First-principles data

| compound | system | method | remark | (+3/+2) charge transition level above the VBM of amorphous La2O3 [eV] |
|---|---|---|---|---|
| vacant O site with 2 N occupying 2 adjacent O sites, near the amorphous La2O3/amorphous SiO2 interface | z = 1.8 Å into amorphous La2O3, with z = 0 at interface 1 | DFT-HSE06 | one site in one model; a metastable level; involves a charge at which two N have bonded as N2 or its anion; the defect moves or rebonds away from this site; includes a wider rearrangement of the stack; an unsure charge correction; this method missed its lab check | 2.71 |